First-principles data

compound; system; theory; remark; result
interstitial O in amorphous Ga2O3; at a site where it rests at charge 0 as a peroxide ion, with O bonded to Ga at 1.86 Å, Ga at 2.16 Å, and O bonded to Ga at 1.90 Å, Ga at 2.16 Å; DD-PBE0; "a learned potential made the glass; not checked against measurements, and a related check on crystals missed; one site in one model"; "transition level ε(2-/0) measured down from the CBM 1.80 eV; transition level ε(2-/0) measured from the VBM 3.17 eV"
cleavage of a bond to H in SiH3OCH(CH2N(CH3)2)(CH3)* forming SiH2OCH(CH2N(CH3)2)(CH3)* and H* on copper (111); -; harmonic transition-state theory on RPBE//rev-vdW-DF2; "it probably has a faster way to split; DFT didn't follow the whole path"; "log10 of the reverse rate coefficient in s⁻¹ per surface site at 300 °C, for unit coverages of the reacting species 9.1; common logarithm of the reaction probability per molecule striking the surface from the gas at 300 °C -12.8"
polar orthorhombic (Pca21) ZrO2 with Ce on 9.38% of the cation sites; stress-free, one quasi-random Zr29Ce3O64 cell, uniform polarization reversal through the tetragonal structure; r2SCAN+rVV10; -; "volume per cation site at the transition state 34.64 Å³; calculated Eg (at the transition state) 2.51 eV"
vacuum-separated Hf0.5Zr0.5O2 (110) slab containing 8 cation planes and constructed from the non-centrosymmetric orthorhombic structure (space group Pca2_1); polar axis c, Hf and Zr in alternate planes, with 1 HCl taken up on each face per 37 Å² cell; r2SCAN+rVV10; not checked against measurements; "average net cation charge from Bader analysis in cation layer 1 from the surface, mean of both surfaces 2.62 e; average net cation charge from Bader analysis in cation layer 2 from the surface, mean of both surfaces 2.67 e; average net cation charge from Bader analysis in cation layer 3 from the surface, mean of both surfaces 2.67 e; average net cation charge from Bader analysis in cation layer 4 from the surface, mean of both surfaces 2.67 e"